First-principles data

Crystal; Symmetry; Case; Functional; DOS(EF) [states/eV per atom]
CSi3; P-4m2; at 3 GPa; GFN1-xTB (tight binding); 0.102